With HSE06 hybrid DFT, we obtain for Ge₂S₅SbSc in P3m1 a calculated direct gap Eg,dir of 1.103 eV.
Calculations on a 2D form of gallium telluride (in-plane strain: +0.5%, biaxial) with DFT (PBEsol) yield a valence band maximum below the vacuum level of 5.05 eV.
With DFT (PBEsol), we obtain for BiGaO3 in R3c (-2.25% biaxial strain in the (0001) plane, other dimensions held) a hole effective mass mh* harmonically averaged over directions of 1.465 m₀, a total energy per atom referenced to zero strain of 16.24 meV/atom and an average of the two in-plane principal stresses (tension taken as positive) of -9.623 GPa.
Calculations on BaHfO₆Sc₂ in P4/mmm with DFT (PBE) yield a calculated density of 6.353 g cm⁻³, an average nearest-neighbour interatomic distance of 2.150 Å, a unit-cell parameter a of 4.000 Å, a c-axis length of 8.197 Å and an avg. NN distance at the Ba site (4 neighbors) of 2.828 Å.